monoclinic CuGe<sub>2</sub>As<sub>3</sub> (Cm, No. 8) by r²SCAN+SOC → mean density of states in a window of roughly ±0.4 eV centred on E<sub>F</sub> 0.106 states/eV per atom
La2IrAu3Al4 (C222), Ga substituting for Au (4-fold site), 1 in 9 by DFT (r2SCAN) (remark: doubtful: the average over energy may be far from the value at the Fermi level itself, and can even change the other way) → mean density of states in a window of roughly ±0.4 eV centred on E<sub>F</sub> 0.520 states/eV per atom
orthorhombic vanadium cobalt silicide (VCoSi) (Pnma, No. 62) by DFT (LDA) → mean density of states in a window of roughly ±0.4 eV centred on E<sub>F</sub> 0.768 states/eV per atom
orthorhombic Y-Ir-Pd compound Y<sub>3</sub>Ir<sub>2</sub>Pd (Cmmm, No. 65), neutral Pd antisite on the Ir site, cell size N<sub>atoms</sub> = 24 by v2-sregTM → mean density of states in a window of roughly ±0.4 eV centred on E<sub>F</sub> 0.482 states/eV per atom